Computed values

Calculations on the (100) surface of Fe3Co2Pt (space group P2/m) (12.6 Å film) with EAM (force field) yield an E_surf of 2.29 J/m^2. With GGA-PBEsol, we obtain for the trigonal Ba1 Cd2 P2(11-20) surface (space group P-3m1, no. 164) (d_slab = 8.9 Å) (remark: doubtful: it includes the strain energy of another functional's geometry) an E_surf of 0.66 J/m^2. Calculations on the MnP-type CrP(001) surface (d_slab = 11.8 Å) with GGA-PBEsol (remark: doubtful) yield an E_surf of 2.65 J/m^2. Calculations on the cubic Cs2 I6 Na1 Sc1(110) surface (space group Fm-3m, no. 225) (d_slab = 12.6 Å) with MACE-MPA-0 (machine-learned potential) yield an E_surf of 0.10 J/m^2. With GGA-PBEsol, we obtain for the orthorhombic Fe1 Sb2(001) surface (space group Pnnm, no. 58) (d_slab = 7.8 Å) (remark: doubtful) an E_surf of 1.30 J/m^2. Calculations on the trigonal Hf1 N3 Ti1 Zr1(11-20) surface (space group P3m1, no. 156) (d_slab = 7.8 Å) with GGA-PBEsol yield an E_surf of 2.94 J/m^2. With GGA-PBEsol, we obtain for the trigonal Al2 C1 N1 Ti4(10-10) surface (space group P-3m1, no. 164) (d_slab = 7.9 Å) (remark: doubtful: it includes the strain energy of another functional's geometry) an E_surf of 2.90 J/m^2. Calculations on the orthorhombic Mo1 Ni3(100) surface (space group Pmmn, no. 59) (d_slab = 6.3 Å) with PET-OMAD-S (machine-learned potential) yield an E_surf of 2.48 J/m^2. Calculations on the orthorhombic ordered NiGe0.5Si0.5(010) surface (space group Pmc21, no. 26) (d_slab = 5.6 Å) with GGA-PBE (remark: doubtful: it includes the strain energy of another functional's geometry) yield an E_surf of 1.89 J/m^2. Calculations on the orthorhombic Sn1 Ti2 Zn1(110) surface (space group Pmmm, no. 47) (d_slab = 4.7 Å) with GGA-PBE yield an E_surf of 1.33 J/m^2. With revPBE, we obtain for the (010) surface of MgCdZn2O4 (space group Amm2) (12.0 Å film) (remark: doubtful: it includes the strain energy of another functional's geometry) an E_surf of 2.03 J/m^2. Calculations on the (0001) surface of Co2AlSi2 (space group P-3m1) (18.5 Å film) with r²SCAN (remark: doubtful: it includes the strain energy of another functional's geometry) yield an E_surf of 1.76 J/m^2. Calculations on the tetragonal ordered Ba0.5Sr0.5ZrO3(100) surface (space group I-42m, no. 121) (d_slab = 5.9 Å) with GGA-PBE yield an E_surf of 0.85 J/m^2. Calculations on the (11-20) surface of α-GeTe (space group R3m) (8.3 Å film) with r²SCAN (remark: doubtful: it includes the strain energy of another functional's geometry) yield an E_surf of 0.20 J/m^2. With r²SCAN, we obtain for the rhombohedral ordered Sn0.5Ge0.5S0.5Se0.5(11-20) surface (space group R3m, no. 160) (d_slab = 4.0 Å) an E_surf of 0.16 J/m^2. Calculations on the monoclinic C1 N2 Ti3(100) surface (space group C2/m, no. 12) (d_slab = 4.5 Å) with SevenNet-l3i5 (machine-learned potential) yield an E_surf of 3.19 J/m^2.